DFT results

Within mBJ, tetragonal KAlTe₂ (P4₂/m, tetragonal) is found to have a hole mass (harmonic mean over directions) of 1.152 m_e.
Within rev-vdW-DF2, hexagonal boron iodide (BI₃) (P6₃/m, hexagonal) (remark: doubtful) is found to have a hole mass (harmonic mean over directions) of 1.625 m_e.
Within r2SCAN meta-GGA, tetragonal strontium orthosilicate (Sr₂SiO₄) (I4/mmm, tetragonal) is found to have a hole mass (harmonic mean over directions) of 1.165 m_e, a shear modulus (Hill average) of 85.49 GPa, a Young's modulus (Hill average) of 213.4 GPa, an elastic constant C11 of 230.1 GPa and an elastic constant C12 of 98.57 GPa.
CsNa2Au3Sb2 (R-3m) was studied in r2SCAN meta-GGA, where its hole mass (harmonic mean over directions) equals 0.164 m_e and its median energy of the optical transitions equals 2.267 eV.
2H-WTe2 (P63/mmc) (at 2 GPa) was studied in r2SCAN+rVV10 (remark: doubtful: two programs disagree under rev-vdW-DF2), where its hole mass (harmonic mean over directions) equals 1.106 m_e.
Mg2Zn3S2O3 (P1) was studied in DFT (PBEsol), where its hole mass (harmonic mean over directions) equals 0.634 m_e.
Within TASK, monoclinic YLuH₂O₂S₂ (Pm, monoclinic) is found to have a hole mass (harmonic mean over directions) of 1.047 m_e and a median energy of the optical transitions of 8.565 eV.
Within r2SCAN meta-GGA, monoclinic Na₅AgAs₂S₈ (Pm, monoclinic) (+1.5% [010] uniaxial strain, lateral dimensions fixed) (remark: doubtful) is found to have a hole mass (harmonic mean over directions) of 2.826 m_e.
Within r2SCAN meta-GGA, orthorhombic CsYHgSe₃ (Cmcm, orthorhombic) (+1.5% uniaxial deformation along [010]) is found to have a hole mass (harmonic mean over directions) of 0.491 m_e, an energy relative to the unstrained cell of 0.580 meV/atom and a uniaxial stress, positive in tension of 0.432 GPa.
Within rVV10, triclinic C₂₀H₁₆Br₂ (P1̄, triclinic) ((001) biaxial strain, ε = +1.5%) is found to have a hole mass (harmonic mean over directions) of 3.950 m_e, an energy relative to the unstrained cell of 0.282 meV/atom and a mean in-plane stress, positive in tension of 0.264 GPa.
Within rSCAN, monoclinic BaTa₂Se₂S₄ (Cm, monoclinic) (at 2 gigapascals) is found to have a hole mass (harmonic mean over directions) of 0.478 m_e.
trigonal thallium(I) nitrite (TlNO₂) (P3₁21, trigonal) ((0001) biaxial strain, ε = +2.4%) was studied in HSE06 hybrid DFT (remark: doubtful), where its hole mass (harmonic mean over directions) equals 2.437 m_e.
tetragonal Ag₂MnSnS₄ (I4̄, tetragonal) was studied in DFT-LDA (remark: doubtful: the gap is so narrow that the bands may be inverted), where its hole mass (harmonic mean over directions) equals 0.364 m_e.
Within vdW-DF, Mg2Cd4Se5S (P1) (on the lattice of Mg2Hg4Se5S) is found to have a hole mass (harmonic mean over directions) of 0.341 m_e.
Within N12, orthorhombic sodium hydrogen selenide (NaHSe) (Ama2, orthorhombic) (remark: doubtful) is found to have a hole mass (harmonic mean over directions) of 1.054 m_e.
orthorhombic PZT 50/50 (Pb₂ZrTiO₆) (Pmm2, orthorhombic) ((001) biaxial strain, ε = -1.5%) was studied in r2SCAN+rVV10 (remark: doubtful), where its hole mass (harmonic mean over directions) equals 0.519 m_e.
triclinic C₁₄H₂₀MnN₂S₁₀ (P1̄, triclinic) was studied in r2SCAN+D3(BJ), where its hole mass (harmonic mean over directions) equals 1.625 m_e, its shear modulus (Hill average) equals 4.92 GPa, its Young's modulus (Hill average) equals 12.86 GPa, its largest spin moment on one atom equals 4.491 μB and its Poisson's ratio (Hill average) equals 0.305.
Within r2SCAN+rVV10, triclinic iodine trichloride (ICl₃) (P1̄, triclinic) is found to have a hole mass (harmonic mean over directions) of 2.322 m_e.
Ca2MgS3 (P-3m1) was studied in BLYP, where its hole mass (harmonic mean over directions) equals 0.573 m_e, its shear modulus (Hill average) equals 35.76 GPa, its Young's modulus (Hill average) equals 88.89 GPa, its elastic constant C11 equals 103.3 GPa and its elastic constant C12 equals 36.64 GPa.
Within OFR2, orthorhombic C₆H₂Br₂N₂O (P2₁2₁2₁, orthorhombic) (at 2 gigapascals) (remark: doubtful) is found to have a hole mass (harmonic mean over directions) of 5.735 m_e.
Within r2SCAN+SOC, hexagonal NaLuTe₂ (P6₃/mmc, hexagonal) is found to have a hole mass (harmonic mean over directions) of 0.300 m_e.
Within MGGAC, hexagonal HgZnSSe (P6₃mc, hexagonal) is found to have a hole mass (harmonic mean over directions) of 0.347 m_e and a median energy of the optical transitions of 6.102 eV.
Within HSE06 hybrid DFT, hexagonal BaAl₂In₂O₇ (P6₃/m, hexagonal) (at 4.5 gigapascals) (remark: doubtful) is found to have a hole mass (harmonic mean over directions) of 1.813 m_e.
Within rev-vdW-DF2, triclinic vanadium(V) oxide (V₂O₅) (P1̄, triclinic) is found to have a hole mass (harmonic mean over directions) of 2.380 m_e.
Within r2SCAN+D3(BJ), trigonal Ga₄Al₄Te₃SeS₄ (P3m1, trigonal) (-4.5% uniaxial deformation along [112̄0]) (remark: doubtful) is found to have a hole mass (harmonic mean over directions) of 0.274 m_e.
trigonal Pd₃V₂S₈ (P3̄m1, trigonal) was studied in r2SCAN+D3(BJ), where its hole mass (harmonic mean over directions) equals 1.106 m_e.
monoclinic niobium oxide triiodide (NbOI₃) (C2, monoclinic) was studied in r2SCAN+D3(BJ), where its hole mass (harmonic mean over directions) equals 0.963 m_e.
orthorhombic C₆H₁₁AuCl₂S₃ (P2₁2₁2₁, orthorhombic) was studied in BEEF-vdW, where its hole mass (harmonic mean over directions) equals 5.006 m_e.
Within r2SCAN meta-GGA, trigonal BaMgAg₂V₂O₈ (P3̄, trigonal) (remark: doubtful) is found to have a hole mass (harmonic mean over directions) of 2.255 m_e.
Pb2AlNbO6 (Fm-3m) was studied in r2SCAN meta-GGA, where its hole mass (harmonic mean over directions) equals 0.454 m_e.
tetragonal Cs₂SnCl₅Br (I4mm, tetragonal) (keeping the Cs₂GeCl₅Br lattice) was studied in DFT-LDA (remark: doubtful), where its hole mass (harmonic mean over directions) equals 1.240 m_e.
orthorhombic CF₃I (Cmce, orthorhombic) (at 0.5 gigapascals) was studied in rVV10, where its hole mass (harmonic mean over directions) equals 1.486 m_e.